DFT results

compound & symmetry & functional & remark & energy of mixing from SnN2 and SnP2 in the Pa-3 structure [meV/atom] \\
\hline
Sn$_{4}$P$_{7}$N & R3, No. 146 & LDA & doubtful: it includes the strain energy of another functional's geometry & 54.29 \\